Calculated properties

| Crystal | Symmetry | Case | Method | Remark | Result |
|---|---|---|---|---|---|
| BiZnPTe | R-3m | +0.5% biaxial strain in the (0001) plane | r2SCAN+D3(BJ) | - | energy relative to the unstrained cell 0.414 meV/atom; mean in-plane stress, positive in tension 0.552 GPa |
| rhombohedral In3VO7 | R3m, No. 160 | +2% biaxial strain in the (0001) plane, other dimensions held | DFT-r2SCAN | - | energy relative to the unstrained cell 6.503 meV/atom; mean in-plane stress, positive in tension 3.841 GPa |
| tetragonal NbTe4 | P4/mcc, No. 124 | -1.5% biaxial strain in the (100) plane | N12 | - | energy relative to the unstrained cell 3.422 meV/atom; mean in-plane stress, positive in tension -1.341 GPa |
| orthorhombic CoPdNi3 | Imm2, No. 44 | +2.4% uniaxial strain along [001], other dimensions held | EAM (force field) | - | energy relative to the unstrained cell 4.330 meV/atom; uniaxial stress, positive in tension 4.669 GPa |
| cubic Mn3Sn | Fm-3m, No. 225 | -4.5% uniaxial strain along [001], other dimensions held | PET-OMat-S (machine-learned potential) | not the ground state | energy relative to the unstrained cell 15.79 meV/atom; uniaxial stress, positive in tension -8.882 GPa |
| monoclinic Cs4ZnCdSb2H2 | Pm, No. 6 | -1% uniaxial strain along [001] | DFT-r2SCAN | - | energy relative to the unstrained cell 0.182 meV/atom; uniaxial stress, positive in tension -0.131 GPa |
| trigonal ZnHgSSe | P3m1, No. 156 | -1.5% biaxial strain in the (10-10) plane | DFT-r2SCAN | - | energy relative to the unstrained cell 3.678 meV/atom; mean in-plane stress, positive in tension -1.457 GPa |
| Nb8Co4SnSb3 | Cm | -2.4% biaxial strain in the (100) plane | MACE-MPA-0 (machine-learned potential) | - | energy relative to the unstrained cell 13.75 meV/atom; mean in-plane stress, positive in tension -5.470 GPa |
| tetragonal SiGe4C3 | I-42m, No. 121 | +3% biaxial strain in the (100) plane | DFT-r2SCAN | - | energy relative to the unstrained cell 21.31 meV/atom; mean in-plane stress, positive in tension 7.820 GPa |
| tetragonal ZnSnSb2 | I-42d, No. 122 | -1.5% uniaxial strain along [100] | DFT-PBEsol | - | energy relative to the unstrained cell 0.912 meV/atom; uniaxial stress, positive in tension -0.618 GPa |
| tetragonal LaAsO4 | I41/amd, No. 141 | -3% biaxial strain in the (001) plane, other dimensions held | DFT-r2SCAN | doubtful: two programs disagree under PBEsol | energy relative to the unstrained cell 24.74 meV/atom |
| trigonal Ti2ZrSe5Te | P3m1, No. 156 | +3% biaxial strain in the (0001) plane | rev-vdW-DF2 | - | energy relative to the unstrained cell 13.23 meV/atom; mean in-plane stress, positive in tension 3.059 GPa |
| cubic CsPbCl3 | - | +3% uniaxial strain along [110] | DFT-PBEsol | - | energy relative to the unstrained cell 1.543 meV/atom; uniaxial stress, positive in tension 0.505 GPa |
| orthorhombic MnFe2CoNi | Fmm2, No. 42 | +2% uniaxial strain along [010], other dimensions held | PET-OMat-S (machine-learned potential) | - | energy relative to the unstrained cell 3.909 meV/atom; uniaxial stress, positive in tension 5.504 GPa |
| galena (PbS) | Fm-3m, No. 225 | -0.5% biaxial strain in the (110) plane | AM05 | - | energy relative to the unstrained cell 0.430 meV/atom; mean in-plane stress, positive in tension -0.535 GPa |
| tetragonal Sc5In4Ge | P4/mmm, No. 123 | +1.5% biaxial strain in the (110) plane | PET-OMat-S (machine-learned potential) | - | energy relative to the unstrained cell 3.068 meV/atom; mean in-plane stress, positive in tension 1.456 GPa |
| monoclinic CsUO3Br | P21/m, No. 11 | +3% uniaxial strain along [010] | LDA+SOC | - | energy relative to the unstrained cell 5.511 meV/atom; uniaxial stress, positive in tension 2.630 GPa |
| SnGeSe2 | C2/m | +2% uniaxial strain along [0001], other dimensions held | PET-MAD-S 1.6 (machine-learned potential) | - | energy relative to the unstrained cell 2.592 meV/atom; uniaxial stress, positive in tension 1.656 GPa |
| wolframite-type ScTaO4 | P2/c | +2.4% uniaxial strain along [010], other dimensions held | DFT-r2SCAN | - | energy relative to the unstrained cell 4.894 meV/atom; uniaxial stress, positive in tension 6.022 GPa |
| corundum-type In2O3 | R-3c | -3% uniaxial strain along [1-100] | DFT-PBEsol | - | energy relative to the unstrained cell 6.989 meV/atom; uniaxial stress, positive in tension -5.612 GPa |
| orthorhombic Ba2WO5 | Pnma, No. 62 | +0.5% biaxial strain in the (001) plane | DFT-r2SCAN | - | energy relative to the unstrained cell 0.231 meV/atom; mean in-plane stress, positive in tension 0.753 GPa |
| CsNaCd2Sb2 | P-3m1 | -3% uniaxial strain along [1-100] | DFT-r2SCAN | - | energy relative to the unstrained cell 4.964 meV/atom; uniaxial stress, positive in tension -1.632 GPa |
| rhombohedral In6AlAs6P | R3m, No. 160 | -3% biaxial strain in the (0001) plane | PET-MAD-S 1.6 (machine-learned potential) | - | energy relative to the unstrained cell 19.56 meV/atom; mean in-plane stress, positive in tension -3.988 GPa |
| tetragonal Zr4NO | I41md, No. 109 | -2% uniaxial strain along [001] | MACE-MPA-0 (machine-learned potential) | - | energy relative to the unstrained cell 4.361 meV/atom; uniaxial stress, positive in tension -4.263 GPa |